DFT results

Mo (Im-3m), C-O pair (interstitial C and interstitial O), 108-site supercell, 2.64 Å apart, sharing 2 host neighbours, C beside 6 Mo, O beside 4 Mo by RPBE on rescaled r²SCAN geometries (remark: not checked against measurements; the interaction reaches far, so further shells and periodic images may matter) => pair binding energy (positive when binding is favorable) 0.388 eV
RuAl (Pm-3m), Ti-Ti pair (Ti on Al's site), CsCl type structure, 108-site supercell, 3.06 Å apart, on lattice sites 2.98 Å apart, sharing 4 host neighbours by RPBE on rescaled r²SCAN geometries (remark: not checked against measurements) => pair binding energy (positive when binding is favorable) -0.091 eV
single aluminum adatom on suspended monolayer ZrS2 (1T polytype) without defects by r²SCAN+rVV10 (remark: this method missed its lab check) => E_ads at the most favorable site, referenced to the isolated atom, positive for binding 2.58 eV, formation energy at the most stable site, referenced to bulk Al 1.16 eV
iridium (Fm-3m), pair of Mn atoms, each substituting for Ir,, 108-site cell, d = 3.82 Å (sites 3.85 Å apart), 4 host neighbours in common, FM-aligned moments by r2SCAN (remark: this method missed its lab check on indium's pairs in Cu and Ag) => pair binding energy (positive when binding is favorable) -0.041 eV
nickel monosilicide (Pnma), As–N complex, with As substituting for Si and N sitting off-center in the Ni vacancy,, MnP-type, supercell with 96 lattice sites, 2.82 Å apart after relaxation, sites 2.36 Å apart in the perfect lattice, no host neighbours in common, N next to 3 Si and 1 Ni atoms by PBEsol on rescaled r²SCAN geometries (remark: not checked against measurements; may include binding to the vacancy beside N; the interaction reaches far, so further shells and periodic images may matter) => pair binding energy (positive when binding is favorable) 0.178 eV
ruthenium metal (P63/mmc), C-O interstitial pair, 3.16 Å pair in a 96-site cell, first shells of 6 Ru for C and 4 Ru for O, 1 host atom common to both by RPBE on rescaled r²SCAN geometries (remark: not checked against measurements; may not be converged with the cell's size) => pair binding energy (positive when binding is favorable) -0.132 eV
one Re atom on free-standing monolayer 1T-HfSe2 with one Se vacancy in the upper face by rev-vdW-DF2 on r²SCAN+rVV10 geometries (remark: the same calculation in r2SCAN+rVV10 missed its lab check) => E_ads at the most favorable site, referenced to the isolated atom, positive for binding 4.91 eV, relative energy of the permeation transition state (reference: isolated atom) -3.68 eV, energy change from an adatom on the pristine sheet to the most stable site -0.69 eV, energy at the top of the pass-through path measured from the adatom state on the pristine monolayer 0.55 eV
one S atom on free-standing monolayer h-BN with a mono-H-terminated tetravacancy (one N and its three neighbours removed, 6 terminated rim atoms) by rev-vdW-DF2 on r²SCAN+rVV10 geometries (remark: barely checked against measurements) => adsorption energy E_ads at the most favourable site (referenced to the free atom, positive means bound) 1.36 eV, deepest-site energy with respect to the adsorbed atom on the undefected layer -0.38 eV
tungsten (Im-3m), Al_W-O_i pair, 108-site cell, d_pair = 4.78 Å, 1 host neighbor in common, CN(O–W) = 4 by PBEsol on rescaled r²SCAN geometries (remark: not checked against measurements; the interaction reaches far, so further shells and periodic images may matter) => pair binding energy (positive when binding is favorable) 0.195 eV
nickel monoaluminide (Pm-3m), carbon-oxygen complex with each atom occupying its own nickel vacancy in an off-centre position, CsCl-type structure, 108-site supercell, pair separation 2.79 Å (ideal site separation 4.05 Å), 2 shared host neighbours, C coordinated by 1 Ni and 4 Al, O by 4 Al and 1 Ni by r2SCAN (remark: not checked against measurements; the lone C has another site of nearly the same energy; may include binding to the vacancies beside the guests) => pair binding energy (positive when binding is favorable) 0.458 eV
one Sb atom on free-standing pristine monolayer 1T-ZrS2 by rev-vdW-DF2 on r²SCAN+rVV10 geometries (remark: the same calculation in r2SCAN+rVV10 missed its lab check; may not be converged) => E_ads at the most favorable site, referenced to the isolated atom, positive for binding 0.77 eV
isolated Cs atom on substrate-free 1H-WSe2 single layer with a same-side Se vacancy pair on nearest-neighbour sites of the upper face by rev-vdW-DF2 on r²SCAN+rVV10 geometries (remark: the same calculation in r2SCAN+rVV10 missed its lab check) => E_ads at the most favorable site, referenced to the isolated atom, positive for binding 2.36 eV, relative energy of the permeation transition state (reference: isolated atom) 7.39 eV, energy change from an adatom on the pristine sheet to the most stable site -1.24 eV, energy at the top of the pass-through path measured from the adatom state on the pristine monolayer 8.51 eV
one Hf adatom on free-standing monolayer h-BN with a four-atom hole (one N and its three neighbours) whose 6 rim atoms are replaced by O by HSE06+rVV10 on r²SCAN+rVV10 geometries (remark: the same calculation in r2SCAN+rVV10 missed its lab check) => E_ads at the most favorable site, referenced to the isolated atom, positive for binding 1.14 eV, relative energy of the permeation transition state (reference: isolated atom) -0.66 eV, energy change from an adatom on the pristine sheet to the most stable site -0.36 eV, energy at the top of the pass-through path measured from the adatom state on the pristine monolayer 0.12 eV
one Ag atom on free-standing pristine monolayer 1H-WSe2, at 4% biaxial tension by r²SCAN+rVV10 (remark: this method missed its lab check) => E_ads at the most favorable site, referenced to the isolated atom, positive for binding 0.75 eV, relative energy of the permeation transition state (reference: isolated atom) 1.59 eV, formation energy at the most stable site, referenced to bulk Ag 2.42 eV, energy at the through-sheet saddle point with respect to bulk silver 4.75 eV
copper (Fm-3m), Co-S complex formed by replacing two Cu atoms with one Co and one S, 108-site supercell, pair separation 3.59 Å, lattice-site separation 3.57 Å, 4 common host neighbors by RPBE on rescaled r²SCAN geometries (remark: the same calculation in r2SCAN missed its lab check on indium's pairs in Cu and Ag) => pair binding energy (positive when binding is favorable) -0.053 eV
single Zr atom on freestanding 1T-TiS2 monolayer with one S vacancy in the top S layer by r²SCAN+rVV10 (remark: this method missed its lab check; the atom pulls one of the sheet's from its place; a lower state that displaces an atom of the sheet isn't counted) => E_ads at the most favorable site, referenced to the isolated atom, positive for binding 6.17 eV, formation energy at the most stable site, referenced to bulk Zr -0.21 eV, energy change from an adatom on the pristine sheet to the most stable site 0.21 eV
one C atom on free-standing monolayer h-BN with a vacancy cluster of one B and its three nearest neighbours by rev-vdW-DF2 on r²SCAN+rVV10 geometries (remark: barely checked against measurements) => adsorption energy E_ads at the most favourable site (referenced to the free atom, positive means bound) 5.72 eV, deepest-site energy with respect to the adsorbed atom on the undefected layer -4.58 eV
isolated Sc atom on suspended graphene with a 555-777 reconstructed double vacancy by RPBE on r²SCAN+rVV10 geometries (remark: the same calculation in r2SCAN+rVV10 missed its lab check) => E_ads at the most favorable site, referenced to the isolated atom, positive for binding 2.99 eV, relative energy of the permeation transition state (reference: isolated atom) 2.00 eV, energy change from an adatom on the pristine sheet to the most stable site -2.13 eV, energy at the top of the pass-through path measured from the adatom state on the pristine monolayer 2.85 eV
one Si atom on free-standing monolayer h-BN with a four-atom hole (one N and its three neighbours) whose 6 rim atoms are replaced by O by HSE06-D3(BJ) on r²SCAN+rVV10 geometries (remark: barely checked against measurements) => adsorption energy E_ads at the most favourable site (referenced to the free atom, positive means bound) 0.57 eV, deepest-site energy with respect to the adsorbed atom on the undefected layer 0.21 eV
one Zr atom on free-standing monolayer 1H-MoTe2 with two Te vacancies, one in each face and as close as they can be by rev-vdW-DF2 on r²SCAN+rVV10 geometries (remark: the same calculation in r2SCAN+rVV10 missed its lab check; at its deepest site the atom has taken the place of one Mo, which it pushed off) => E_ads at the most favorable site, referenced to the isolated atom, positive for binding 6.31 eV, energy change from an adatom on the pristine sheet to the most stable site -3.91 eV
copper dialuminide (I4/mcm), Ru_Cu-O_i pair, θ-phase, 96 lattice sites per supercell, pair distance 5.71 Å, sharing no host neighbours, O sitting next to 4 Al atoms by PBEsol on rescaled r²SCAN geometries (remark: not checked against measurements; may not be converged with the k-mesh) => pair binding energy (positive when binding is favorable) 0.007 eV
one Cs atom on free-standing graphene with a divacancy rebuilt as three pentagons and three heptagons by r²SCAN+rVV10 (remark: this method missed its lab check) => E_ads at the most favorable site, referenced to the isolated atom, positive for binding 2.91 eV, relative energy of the permeation transition state (reference: isolated atom) 11.48 eV, formation energy at the most stable site, referenced to bulk Cs -2.13 eV, energy at the through-sheet saddle point with respect to bulk cesium 12.26 eV, energy change from an adatom on the pristine sheet to the most stable site -1.16 eV, energy at the top of the pass-through path measured from the adatom state on the pristine monolayer 13.23 eV
elemental silver (Fm-3m), In-Ni complex formed by replacing two Ag atoms with one In and one Ni, 108-atom host supercell by r2SCAN (remark: this method missed its lab check on indium's pairs in Cu and Ag) => maximum binding energy among the configurations examined (attraction positive) 0.107 eV
one P atom on free-standing monolayer H-phase WSe2 with the closest cross-face pair of Se vacancies by rev-vdW-DF2 on r²SCAN+rVV10 geometries (remark: barely checked against measurements) => adsorption energy E_ads at the most favourable site (referenced to the free atom, positive means bound) 4.61 eV, deepest-site energy with respect to the adsorbed atom on the undefected layer -4.03 eV
one N atom on free-standing monolayer H-phase MoS2 with the closest cross-face pair of S vacancies by r²SCAN+rVV10 (remark: barely checked against measurements) => adsorption energy E_ads at the most favourable site (referenced to the free atom, positive means bound) 6.66 eV, deepest-site energy with respect to half a N2 molecule -1.88 eV, deepest-site energy with respect to the adsorbed atom on the undefected layer -5.54 eV
one O atom on free-standing monolayer h-BN with a single B vacancy whose 3 rim atoms are replaced by O by rev-vdW-DF2 on r²SCAN+rVV10 geometries (remark: barely checked against measurements) => adsorption energy E_ads at the most favourable site (referenced to the free atom, positive means bound) 2.09 eV, deepest-site energy with respect to half an O2 molecule 0.98 eV, deepest-site energy with respect to the adsorbed atom on the undefected layer -0.15 eV
single Se atom on free-standing graphene with a divacancy whose 4 edge carbons are substituted by N by rev-vdW-DF2 on r²SCAN+rVV10 geometries (remark: barely checked against measurements) => adsorption energy E_ads at the most favourable site (referenced to the free atom, positive means bound) 1.60 eV
one Cr atom on free-standing pristine monolayer 1H-WSe2, at 6% biaxial tension by r²SCAN+rVV10 (remark: this method missed its lab check) => E_ads at the most favorable site, referenced to the isolated atom, positive for binding 1.80 eV, formation energy at the most stable site, referenced to bulk Cr 1.95 eV
one Cd atom on free-standing graphene bearing a double vacancy with 4 rim substitutions alternating between N and O by r²SCAN+rVV10 (remark: this method missed its lab check; may not be converged) => E_ads at the most favorable site, referenced to the isolated atom, positive for binding 0.26 eV, relative energy of the permeation transition state (reference: isolated atom) 1.05 eV, formation energy at the most stable site, referenced to bulk Cd 1.07 eV, energy at the through-sheet saddle point with respect to bulk cadmium 2.37 eV, energy change from an adatom on the pristine sheet to the most stable site -0.08 eV, energy at the top of the pass-through path measured from the adatom state on the pristine monolayer 1.22 eV
Y adatom on free-standing graphene with a F-passivated six-atom pore (one ring missing), one F on each of the 6 rim atoms by HSE06+rVV10 on r²SCAN+rVV10 geometries (remark: the same calculation in r2SCAN+rVV10 missed its lab check; a lower state that displaces an atom of the sheet isn't counted) => E_ads at the most favorable site, referenced to the isolated atom, positive for binding 2.26 eV, energy change from an adatom on the pristine sheet to the most stable site -0.57 eV
one Ga atom on free-standing monolayer 1H-MoSe2 with one Mo vacancy by HSE06+rVV10 on r²SCAN+rVV10 geometries (remark: the same calculation in r2SCAN+rVV10 missed its lab check) => E_ads at the most favorable site, referenced to the isolated atom, positive for binding 5.74 eV, energy change from an adatom on the pristine sheet to the most stable site -4.39 eV
aluminum (Fm-3m), Mn-Ti complex formed by replacing two Al atoms with one Mn and one Ti, 108-site supercell, pair separation 3.92 Å, lattice-site separation 3.99 Å, 4 common host neighbors by PBEsol on rescaled r²SCAN geometries (remark: the same calculation in r2SCAN missed its lab check on indium's pairs in Cu and Ag; may not be converged with the k-mesh) => pair binding energy (positive when binding is favorable) 0.019 eV